DFT results

rev-vdW-DF2 with HSE06 band edges predicts that a Se substitutional on As in CuAu-ordered Ga0.5Al0.5As (P-4m2, #115) (ordered alloy, chemical potentials referenced to the elemental phases) (remark: not checked against measurements) has a midgap formation energy of -0.18 eV and a lowest-formation-energy charge state at midgap of 1 e.
rev-vdW-DF2 with HSE06 band edges predicts that a Sn substitutional on P in zincblende boron phosphide (chemical potentials referenced to the elemental phases) (remark: not checked against measurements) has a midgap formation energy of 3.54 eV and a lowest-formation-energy charge state at midgap of -1 e.